| compound | space group | theory | result |
|---|---|---|---|
| Pt2Ga2Sn | P-3m1 | PET-OMat-S (machine-learned potential) | isotropic shear modulus μ (Hill approximation) 31.83 GPa; isotropic Young's modulus in the Voigt–Reuss–Hill (VRH) scheme 87.56 GPa; C11 145.6 GPa; C12 94.87 GPa; C13 96.11 GPa; C33 198.0 GPa |
| HfTiRhAg3 | P4mm | SevenNet-l3i5 (machine-learned potential) | isotropic shear modulus μ (Hill approximation) 24.27 GPa; isotropic Young's modulus in the Voigt–Reuss–Hill (VRH) scheme 68.30 GPa; C11 135.5 GPa; C12 132.5 GPa; C13 103.1 GPa; C33 157.9 GPa |
| CaTiSeO6 | P-31c | SevenNet-0 (machine-learned potential) | isotropic shear modulus μ (Hill approximation) 45.53 GPa; isotropic Young's modulus in the Voigt–Reuss–Hill (VRH) scheme 118.5 GPa; maximum phonon frequency at Γ (simulation cell) 712.3 cm⁻¹; energy relative to the P312 ordering -0.155 meV/atom; isotropic Poisson ratio (VRH) 0.302; polycrystalline longitudinal sound velocity 6.399 km/s |
| ScHOSe | P2_1/m | SevenNet-0 (machine-learned potential) | isotropic shear modulus μ (Hill approximation) 27.22 GPa; isotropic Young's modulus in the Voigt–Reuss–Hill (VRH) scheme 73.51 GPa; isotropic Poisson ratio (VRH) 0.350; polycrystalline longitudinal sound velocity 5.429 km/s; shear sound speed (polycrystalline) 2.606 km/s; elastic Debye temperature θD 356.9 K |